DFT results

compound & symmetry & system & functional & remark & result \\
\hline
ordered Mg0.25Cd0.25Zn0.5O & I-4m2, #119 & (100) face, d_slab = 6.6 Å & r2SCAN+D3(BJ) & doubtful: it includes the strain energy of another functional's geometry & surface formation energy 0.98 J m⁻² \\
BiInSb2Te6 & Pm & - & r2SCAN+D3(BJ) & - & volume per atom 32.9 A^3/atom \\
FeY2C2 & C2/m, #12 & neutral Y vacancy defect (5-fold site), 30-atom simulation cell & r²SCAN & - & maximum site-projected spin moment 2.196 μ_B \\
Cu3SrSi2 & P63/mmc, #194 & (10-10) face, d_slab = 10.4 Å & optPBE-vdW & - & workfunction 4.17 eV \\